Task: estimate the r²SCAN+rVV10 result for Tl2USe2S2 (space group No. 71).
Answer: electron effective mass 2.00 mₑ